Computed values

AsCa<sub>3</sub>Cl<sub>3</sub> (Pm-3m), interstitial Cl (Cl<sub>i</sub>) by r2SCAN+rVV10 with HSE06 band edges (remark: further charges may be stable) → number of unpaired electrons per defect of charge 0 1, number of unpaired electrons per defect of charge -1 0.00
H<sub>7</sub>LiMg<sub>2</sub>Ru (P6<sub>3</sub>/mmc), Al substituting for Mg (Al<sub>Mg</sub>) by r2SCAN with HSE06 band edges → number of unpaired electrons per defect of charge +1 0.00, number of unpaired electrons per defect of charge 0 1
rock-salt SSr, interstitial S (S<sub>i</sub>) by r2SCAN+rVV10 with HSE06 band edges → number of unpaired electrons per defect of charge +2 0.00, number of unpaired electrons per defect of charge +1 1, number of unpaired electrons per defect of charge 0 0.00, number of unpaired electrons per defect of charge -2 0.00
Nb<sub>2</sub>O<sub>5</sub> (P1), Cl substituting for O (Cl<sub>O</sub>), site at 0.62 0.4 0.85, multiplicity 1, Wyckoff letter a by r2SCAN with HSE06 band edges (remark: further charges may be stable) → number of unpaired electrons per defect of charge +1 0.00, number of unpaired electrons per defect of charge 0 1